- α-cristobalite SiO2(101) slab bearing 4.9 single silanols (≡Si-OH) per square nanometer of surface, band of the Si-O stretch of OH bonded to Si (mixed with the symmetric N-C stretch of CH3 bonded to N; the higher in wavenumber of 2 such; one mode per cell) at the reacting site before the step O-Mo(NMe2)3* → O-MoH(NMe2)2* + MeN=CH2 (earlier: Mo(NMe2)4 binds at O-H and loses NMe2 as HNMe2), 1.6 nm² supercell: r2SCAN+rVV10 (remark: not checked against measurements) integrated IR absorption intensity per cell, polarised along the surface normal 120 km/mol